First-principles data

formula; space group; system; functional; result
pyrite FeS2; Pa-3; at 15 GPa; PBEsol+U; theoretical band-gap energy 1.16 eV
Na2HgS2 (sodium mercury sulfide); No. 139; -; DFT-PBEsol; "second-order elastic constant C11 43.51 GPa; second-order elastic constant C12 15.36 GPa; second-order elastic constant C13 7.38 GPa; second-order elastic constant C33 72.71 GPa; second-order elastic constant C44 -5.91 GPa"